the cesium thallium tungsten chloride CsTlWCl₆ in No. 149 was studied in HSE06 hybrid DFT, where its calculated energy band gap equals 1.29 eV.
the magnesium manganese fluoride MgMnF₅ in No. 14 was studied in r²SCAN+U, where its calculated energy band gap equals 2.34 eV.
the strontium gold nitride Sr₂AuN in No. 63 was studied in HSE06 hybrid DFT, where its calculated energy band gap equals 0.00 eV.
Within r2SCAN meta-GGA, Ti₃FeNi₂ intermetallic in No. 123 is found to have a calculated energy band gap of 0.00 eV.